Computed values

We ran RPBE on the O_2Ge≡Si• center near the SiO2/Ge(001) interface (1.1 Å into the amorphous SiO2 from interface 2, total charge 0, reaction: Si• + NH3 → Si-NH2 + H) (remark: one path at one site in one model; the bonds that change differ from those named; the released atom ends up bonded, not free; the products have a lower arrangement; not checked against measurements) and found that its reverse barrier is 0.19 eV. We ran ωB97M-V//ωB97X-D3(BJ) on the gas-phase dissociative ionization e⁻ + P(OH)(OiPr)2 → P(OH)(OiPr)⁺ + OiPr + 2 e⁻ (remark: not checked against measurements) and found that its thermochemical threshold at 0 K is 10.44 eV. When N on Si's site next to Sn on Si's site in diamond cubic Si in Fd-3m (net spin 1 μB at charge 0 and 0 μB at charge -1) is calculated with HSE (remark: such values missed their lab check), the energy released on relaxing charge state 0 from the equilibrium geometry of charge state -1 to its own is 0.29 eV, the Huang-Rhys parameter for charge state 0, from the relaxed geometry of charge state -1 is 15, the energy of the effective phonon mode at charge 0, 1D configuration coordinate for the 0/-1 transition is 19 meV, the energy released on relaxing charge state -1 from the equilibrium geometry of charge state 0 to its own is 0.18 eV, the Huang-Rhys parameter for charge state -1, from the relaxed geometry of charge state 0 is 10 and the energy of the effective phonon mode at charge -1, 1D configuration coordinate for the 0/-1 transition is 17 meV. When HF-mediated Ge–O bond cleavage in Ge(GeH3)(OH)2–OGeH3 in water, a cluster model of germanium's native oxide (3 additional explicit water molecules, 1 M etchant, associative mechanism) is calculated with PBE0-D3(BJ)/SMD//B3LYP-D4 (remark: this method missed its lab check), the Gibbs free energy of activation ΔG‡ at 25 °C for the greatest climb from the reactants or any previously reached minimum is 60.2 kJ/mol and the log10 k (Eyring, per bond, k in s⁻¹, 25 °C, 1 M etchant) is 2.2.